Computed values

With r²SCAN+D3(BJ), we obtain for a freestanding sheet of ordered In₀.₅Ga₀.₅Se (two layers, parallel, Se over Ga) (remark: doubtful) an ionisation energy of 5.6 eV.
With HSE06, we obtain for GaAlS₂Te (Pmm2) (2 + 2 superlattice) a computed band gap of 3.2 eV.
With HSE06, we obtain for SnCoMn₂ (F-43m) a computed band gap of 0.0 eV.
Calculations on ordered LiLuPdSi₀.₅Ge₀.₅ (R3m) (1 + 1 superlattice) with LDA yield a harmonic mean of the directional hole effective masses of 0.238 m0.